DFT results

ScBr2I (C2/m, No. 12) (+1.2% biaxial strain in the (001) plane) was studied in r²SCAN (remark: doubtful), where its average electron effective mass equals 1.63 mₑ.

Within GGA-PBEsol, YGeTaO6 (P-31m, No. 162) is found to have an atomic volume of 12.2 Å3/atom.

Fe2Pt5Ni3 (C2/m) was studied in r²SCAN (remark: doubtful: it includes the strain energy of another functional's geometry), where its formation energy per atom equals -0.18 eV per atom.

Au3Zn (Immm, No. 71) was studied in WC, where its mean density of states in a window of roughly ±0.2 eV centred on EF equals 0.265 states/eV per atom and its mean Fermi velocity ⟨vF⟩ equals 10.77 10⁵ m/s.

Within HSE, hexagonal close-packed Ru (+1.6% biaxial strain in the (0001) plane) is found to have a mean density of states in a window of roughly ±0.2 eV centred on EF of 0.587 states/eV per atom, a mean Fermi velocity ⟨vF⟩ of 9.017 10⁵ m/s, an E(ε) − E(0) of 14.39 meV/atom and a mean in-plane normal stress in the tension-positive convention of 11.25 GPa.

Within r²SCAN, NaCrTe2 (P-3m1, No. 164) is found to have a wavenumber of the lowest-lying optical phonon at the Brillouin zone centre (negative if imaginary) of 106.5 cm^-1.

NaUN4 (R-3m, No. 166) was studied in r²SCAN, where its calculated electronic band gap equals 0.00 eV.

Within GGA-PBEsol, ZrGeSi2O8 (Pm) is found to have a formation energy per atom of -2.61 eV per atom.

Within DD-r²SCANH, C5H4N2O2 (P21/m) is found to have a calculated electronic band gap of 6.30 eV.

Within TPSS, Ta2O5 (C2/m, No. 12) (at 12 GPa) is found to have an optical absorption threshold at 10 per micron of 3.385 eV, a reflectivity at 589 nm of 18.18 %, a refractive index n (λ = 589 nm) of 2.486, an extinction coefficient k at 589 nm of 0.001, a refractive index n (λ = 193 nm) of 1.953 and an extinction coefficient k at 193 nm of 1.209. In experiments on Ta2O5 (phase not stated) at ambient pressure, the refractive index is 2.28 (at 400 nm).

Ga3AlSe3S (P3m1, No. 156) was studied in rMGGAC, where its optical absorption threshold at 10 per micron equals 3.582 eV, its reflectivity at 589 nm equals 19.95 %, its refractive index n (λ = 589 nm) equals 2.615, its extinction coefficient k at 589 nm equals 0.000, its refractive index n (λ = 193 nm) equals 2.477 and its extinction coefficient k at 193 nm equals 2.332.

CaAg6Ge2 (P4/mmm, No. 123) was studied in HSE, where its calculated electronic band gap equals 0.00 eV.